First-principles data

CaF₆Ge [R3̄] was studied in r²SCAN+rVV10, where its net magnetic moment μ equals 0.00 Bohr magnetons per atom.
Within r²SCAN+rVV10, CaNbO₆SrTi [F4̄3m] is found to have a net magnetic moment μ of 0.00 Bohr magnetons per atom.
Dy10Sn3Sb3 [P-62m] was studied in r²SCAN+rVV10 (remark: 4f moments left out), where its net magnetic moment μ equals 0.00 Bohr magnetons per atom.
Within DFT-r2SCAN, B₂Ir₂Sm [Fddd] (remark: 4f moments left out) is found to have a net magnetic moment μ of 0.00 Bohr magnetons per atom.
Within DFT-HSE06, AgInPo₄Zn₂ [I4̄2m] is found to have a net magnetic moment μ of 0.00 Bohr magnetons per atom.
Within r²SCAN+rVV10, Bi₂MgS₄ [Fd3̄m] is found to have a net magnetic moment μ of 0.00 Bohr magnetons per atom.
Within DFT-r2SCAN, BiNbO₄ [Cmc2₁] is found to have a net magnetic moment μ of 0.00 Bohr magnetons per atom.
Ba₇O₁₉W₄ [C2/m] was studied in DFT-r2SCAN, where its net magnetic moment μ equals 0.00 Bohr magnetons per atom.
FO₅TiTlW [Ima2] was studied in DFT-r2SCAN, where its net magnetic moment μ equals 0.00 Bohr magnetons per atom.
Within DFT-r2SCAN, Ga₃NbZn₃ [R3̄m] is found to have a net magnetic moment μ of 0.00 Bohr magnetons per atom.
Within DFT-r2SCAN, Sb4Te2Se [R-3m] is found to have a net magnetic moment μ of 0.00 Bohr magnetons per atom.
Within DFT-r2SCAN, MgIr2O6 [P-31m] (remark: the magnetic order is undecided) is found to have a net magnetic moment μ of 0.00 Bohr magnetons per atom.